4H-SiC (space group P63mc), B on C's site next to interstitial F, 4H polytype, charge -1, spin 1/2, on the quasi-cubic site of C, about Cs symmetry, nucleus: C with 4 Si at 1.86 to 1.93 Å, 4.49 Å from the atom with the most spin | r²SCAN on HSE06 geometries (remark: this charge is never the stable one; in a test radical the isotropic part was over 25% off the all-electron value) | isotropic ¹³C hyperfine coupling constant: 5.38 MHz | dipolar ¹³C hyperfine coupling constant T (A∥ = a_iso + 2T): 1.90 MHz
carbon (space group No. 227), B–O defect pair (B_C–O_C), charge 0, spin 1/2, about Cs symmetry, nucleus: C with 4 C at 1.53 to 1.55 Å, 2.33 Å from the atom with the most spin | DD-PBE0 on HSE06 geometries | isotropic ¹³C hyperfine coupling constant: 37.5 MHz | dipolar ¹³C hyperfine coupling constant T (A∥ = a_iso + 2T): 4.25 MHz | site spin magnetisation (Voronoi-cell integration): 0.036 electrons